DFT results

RPBE on rescaled rev-vdW-DF2 geometries predicts that the Al-terminated RuAl(100) slab with Sc substituted at one Al site 5.8 Å below the surface (remark: the same calculation in rev-vdW-DF2 missed its lab check on pure metals) has an E_f(Sc_Al) with respect to solid Sc and Al of 0.35 eV.
PBEsol on r²SCAN geometries predicts that interstitial Be in amorphous NbN (relaxation started from the biggest holes in the network, averaged over sites) (remark: not checked against measurements; a learned potential made the glass; the glass settled further at some sites) has a solution energy relative to bulk Be of -0.40 eV.
transition-state theory with Eckart tunneling on PW6B95-D3(BJ)//ωB97X-D3(BJ) predicts that the gas-phase insertion SiH(N(CH3)2)3 + SiCl2 → CH3N(CH3)Si(N(CH3)2)(SiHCl2)N(CH3)CH3 (remark: the same calculation in ωB97M-V missed its lab check on rates; may be far slower at low pressure) has a log10 of the high-pressure-limit rate constant (cm³ molecule⁻¹ s⁻¹) at 100 °C of -18.4, a log10 of the high-pressure-limit rate constant (cm³ molecule⁻¹ s⁻¹) at 200 °C of -17.7, a log10 of the high-pressure-limit rate constant (cm³ molecule⁻¹ s⁻¹) at 300 °C of -17.3 and a log10 of the high-pressure-limit rate constant (cm³ molecule⁻¹ s⁻¹) at 400 °C of -16.9.
optB88-vdW//rev-vdW-DF2 gives (CH₃)₃CNH₂* dissociation to (CH₃)₃CNH* + H* on C₆H₆/Mo(110) with 1.7 C₆H₆ species/nm² (1.75 nm² of surface per periodic cell) (remark: the same calculation in rev-vdW-DF2 missed its lab check on clean surfaces' barriers; any barrier to entering the layer is left out) a transition-state energy relative to the gas-phase reactant of -0.46 eV.